crystal  system  theory  remark  shortest bond from adsorbate C to surface Ir [Å]  shortest bond from adsorbate O to surface Ir [Å]  longest C-H bond length within the adsorbate [Å]  C-O bond length within the adsorbate [Å]  O-H bond length within the adsorbate [Å]
CH2OH on Ir(111) with 7.8 preadsorbed Cl atoms per nm²  1.03 nm² cell  rev-vdW-DF2  the layer rearranges into a higher form than its reference, and a lower one may exist; the search may have missed a lower arrangement of the layer  2.10  2.15  1.10  1.47  1.01